[GGA-PBE] Ge1 Si9 (space group I-4, no. 82): hole mass (harmonic mean over directions) = 0.211 m_e
[rev-vdW-DF2] Si2GeO6 (space group C2), +2.4% biaxial strain in the (001) plane, other dimensions held (remark: doubtful): hole mass (harmonic mean over directions) = 3.272 m_e
[PW91] strontium zirconium hafnium oxide (Sr2ZrHfO6) (space group P4/mmm, no. 123) (remark: doubtful): hole mass (harmonic mean over directions) = 1.270 m_e
[GGA-PBEsol] Al4P2AsSb (space group Pmm2), at 3 GPa: hole mass (harmonic mean over directions) = 0.357 m_e
[rVV10] tungsten molybdenum telluride (WMoTe4) (space group Pmmn, no. 59), uniaxial [001] strain of +1.5%: hole mass (harmonic mean over directions) = 1.355 m_e, energy relative to the unstrained cell = 1.948 meV/atom, uniaxial stress, positive in tension = 1.548 GPa
[WC] ScAlN2 (space group R3m) (remark: doubtful): hole mass (harmonic mean over directions) = 2.237 m_e
[r²SCAN] Mg3 S2 Se2 Zn1 (space group I4/mmm, no. 139): hole mass (harmonic mean over directions) = 0.427 m_e
[r²SCAN] Ge1 O8 Si1 Zr2 (space group Imm2, no. 44): hole mass (harmonic mean over directions) = 1.750 m_e